When Na$_2$LiCu$_3$Cl$_6$ (P31m, no. 157) is calculated with PET-OMat-S+D3(BJ) (machine-learned potential), the formation energy is -1.22 eV/atom.
We ran GGA-PBEsol on a neutral Sr vacancy in SrGa2 (P6/mmm) (24-atom cell, Ga-rich) (remark: doubtful) and found that its formation energy is 1.78 eV.
We ran LDA on a sheet of Ti$_2$Te$_2$P and found that its density of states within about 0.4 eV of the Fermi level is 0.462 states/eV per atom.
We ran GGA-PBEsol on AlVC$_2$ (P6$_3$mc, no. 186) and found that its computed widest gap near the Fermi level is 0.563 eV and its computed gap between filled and empty levels is 0.563 eV.
We ran PET-OMAD-S (machine-learned potential) on Br substituting for S in Pt3Bi2S2 (I213) (1 in 8) and found that its substitution energy is 0.84 eV.
We ran r²SCAN on the (0001) surface of hexagonal LaCl3 (P63/m) (4.4 Å film) and found that its surface energy is 0.18 J/m2.
We ran GGA-PBEsol on a neutral Si vacancy (site 5 of 5) in SiGe (Cm) (30-atom cell, Si-rich) and found that its formation energy is 2.78 eV.
We ran PET-OMat-S (machine-learned potential) on Cu2InAl3 (Fmm2) (remark: without LO-TO splitting) and found that its highest zone-center phonon frequency is 273 cm-1.